MS-B86bl gives trigonal ordered Ta0.5Nb0.5N (P-3m1) (ε_biax = +1.5% in the (11-20) plane) a volume of 11.0 A^3/atom.